TASK run on cubic Cu2HfIn (space group #225) (remark: not checked against measurements) finished: Fermi surface area (both spin channels included) = 24.2 Å⁻², average Fermi velocity = 8.62 ×10⁵ m/s, N(EF) = 0.279 states/(eV atom)
r²SCAN run on interstitial Ga in amorphous Si2N2O, total charge +2, EF halfway between the band edges, sample mean over cells with the metal at each cell's lowest-energy site (remark: not checked against measurements; a learned potential made the glass; the guest binds to a flaw of the glass in some cells; the glass settled further in some cells) finished: solution energy with respect to elemental bulk Ga = 3.54 eV, formation energy with μ_Ga set to the energy of an isolated Ga atom = 0.70 eV
scalar-relativistic r2SCAN run on neutral Li atom interacting with a neutral Mo atom in vacuum, putative electronic ground state finished: E_HOMO at R = 0.35 Å = -4.56 eV, E_HOMO at R = 0.4 Å = -4.08 eV, E_HOMO at R = 0.45 Å = -3.74 eV, E_HOMO at R = 0.5 Å = -3.48 eV, E_HOMO at R = 0.6 Å = -5.09 eV, E_HOMO at R = 0.7 Å = -5.14 eV
r2SCAN+rVV10 run on monoclinic ZrO2 of space group P21/c doped with La at a 6.25% cation-site fraction and H at a 3.12% anion-site fraction, zero external stress, random alloy modelled by one Zr30La2O62H2 SQS (remark: not checked against measurements) finished: one third of the trace of the optical dielectric tensor = 4.90
optB88-vdW//rev-vdW-DF2 run on reaction Al(C2H5)2* + Ta(CH3)3Cl2* → Al(C2H5)2Cl* + Ta(CH3)3Cl* on the Al-terminated Al3Ta(110) surface (remark: the same calculation in rev-vdW-DF2 missed its lab check; an adsorbed state has a lower form, perhaps behind a barrier; a lower minimum lies just before the saddle; the top lies below the separated reactants or products) finished: activation barrier with respect to the separately adsorbed reactants = -0.66 eV
HSE06 run on 4H-SiC (space group #186), As_Si–Vac_Si pair, 4H polytype, charge -2, spin 1/2, on the quasi-cubic site of Si and the quasi-cubic site of Si, about C1 symmetry, nucleus: As with 4 C at 1.81 to 1.96 Å, part of the defect, 4.87 Å from the atom with the most spin (remark: the isotropic part lacks core polarization; in a test radical the isotropic part was over 25% off the all-electron value) finished: smallest-magnitude principal value of the ⁷⁵As hyperfine tensor = 2.19 MHz, ⁷⁵As principal hyperfine coupling constant of intermediate magnitude = 2.47 MHz, ⁷⁵As A-tensor principal value A3 (ordered by increasing magnitude) = 4.50 MHz
r2SCAN+rVV10 run on a single Ru adatom on Cu(100) with Au in a quarter of its top layer (remark: the adatom is metastable, as it's lower once it enters or rearranges the surface; the added element's arrangement is assumed) finished: energy change when the adatom swaps with a surface atom = -0.584 eV
r²SCAN run on cubic Mo (space group #229), isolated [111] wire in vacuum, 0.6 nm in diameter,, 5 atoms per unit cell finished: average bond length change upon relaxation from the ideal cut = -5.0 %, largest center-to-center distance between atoms across the nanowire = 4.6 Å
rev-vdW-DF2 run on S-doped Janus 2H-MoSSe monolayer, S on the Mo sublattice, free-standing (remark: not checked against measurements) finished: formation energy when neutral (from α-S and bcc Mo) = 5.43 eV
binary-encounter-Bethe (BEB) theory on Hartree-Fock orbitals with an ωB97M-V threshold run on gaseous CoMe(CO)3, name: tricarbonyl(methyl)cobalt (remark: not checked against measurements; its ionization threshold is unsure; Hartree-Fock's electronic state may differ from DFT's; a ground state's spin is unsure) finished: Maxwellian electron-impact ionization rate coefficient at Te = 2 eV = 5.8e-16 m³/s, Maxwellian electron-impact ionization rate coefficient at Te = 3 eV = 3.2e-15 m³/s, Maxwellian electron-impact ionization rate coefficient at Te = 5 eV = 1.6e-14 m³/s, Maxwellian electron-impact ionization rate coefficient at Te = 10 eV = 8.2e-14 m³/s
r²SCAN run on zinc-blende GaP (space group F-43m), N on P's site finished: N–Ga nearest-neighbour bond length for charge 0 = 2.08 Å, off-center distance of the N dopant, charge state 0 = 0.00 Å
r2SCAN on r2SCAN+rVV10 geometries run on amorphous SiOCN network in which 11% of the atoms are hydrogen (simulation cell Si40O40N18C10H14), reaction Si-O + NH3 → Si-NH2 + H-O of one molecule with one Si-O bond, at a representative 1.63 Å Si–O bond, attacked Si coordinated by 1 O, 2 N and 1 C, leaving O by 2 Si, Si–O–Si angle 114° (remark: barely checked against measurements; the glass is a bond-switching model; probably about 0.2 eV too low, to judge by coupled cluster on molecules) finished: ΔE‡ (relative to the separated gas molecule and glass) = 2.40 eV, Ea (from the molecule's lowest state next to the bond) = 2.91 eV
LC-ωPBE-D3(BJ)/SMD//B3LYP-D4 run on the aqueous cleavage of the Ti-O bond of Ti(OH)2F-OTi(OH)3 (a cluster model of TiO2) by HF with H3O⁺, 3 further explicit waters, etchant at 1 mol/L, its parts already together, a path on which the metal first binds the new group (remark: this method missed its lab check; includes the metal's uptake of water; the metal may hold too few waters; forms with a further bridge, which can be much lower, were left out) finished: Gibbs free energy of association of the separated reactants into the reactant complex at 25 °C = -0.3 kJ/mol, ΔG for forming the first intermediate, with the bond unbroken and a new non-water ligand on the metal, from the separate reactants at 25 °C = -63.8 kJ/mol, G_rel of the 2nd TS (H transfer, 25 °C, reference: reactants at infinite separation) = -29.7 kJ/mol, ΔG(IM2) relative to isolated reactants (bond unbroken, new metal-bound group other than H₂O, T = 25 °C) = -42.4 kJ/mol, ΔG‡ for Ti-O bond cleavage via TS3 measured from the separated reactants at 25 °C = -7.7 kJ/mol, Gibbs free energy change from the separated reactants to the product complex at 25 °C = -27.1 kJ/mol
rev-vdW-DF2 run on reaction Mo(N(CH3)2)2(NH2)* + H* → Mo(N(CH3)2)(NH2)* + HN(CH3)2* on Mo/N-terminated β-Mo2N(001) (remark: this method puts whole depositions too far uphill) finished: energy change of the surface reaction, each species adsorbed on its own = -0.05 eV
PBEsol (partly with r2SCAN force constants) + T-matrix and Boltzmann transport run on zinc-blende GaAs (space group #216), N_As, electrically neutral, 1x10^20 defects/cc (remark: the same calculation in r2SCAN missed its lab check) finished: lattice thermal conductivity at 300 K with a boundary scattering length of 20 nm = 5.01 W m-1 K-1, lattice thermal conductivity at 300 K with a boundary scattering length of 100 nm = 10.2 W m-1 K-1, lattice thermal conductivity at 300 K with a boundary scattering length of 1000 nm = 19.0 W m-1 K-1
PBE0-D4//rev-vdW-DF2 run on solid Ga(dmae)2Cl, molecular crystal, space group Pna21, 4 formula units per primitive cell, an ordered model of a disordered crystal (remark: the same calculation in rev-vdW-DF2 missed its lab check on differences between like compounds; melting and decomposition are ignored; this method overstates metal-organics' vapor pressures, on average over tenfold) finished: log₁₀(P_sat/Pa) at 25 °C = -0.6, log₁₀(P_sat/Pa) at 75 °C = 1.8, log₁₀(P_sat/Pa) at 125 °C = 3.5, log₁₀(P_sat/Pa) at 175 °C = 4.8, sublimation temperature T_sub at a vapour pressure of 1 mmHg = 357 K